Q: What does r²SCAN+U give for CrCu2O5 (C2/c, #15)?
A: The ΔH_f is -1.2 eV/atom.

Q: What does DFT (r2SCAN) give for InO5RhTi (P2_1/c, #14)?
A: The ΔH_f is -2.1 eV/atom.

Task: estimate the r²SCAN+U result for WO (P42/mmc).
Answer: ΔH_f -0.9 eV/atom

Q: What does DFT (r2SCAN) give for FeHfTe2 (P3m1)?
A: The ΔH_f is -0.5 eV/atom.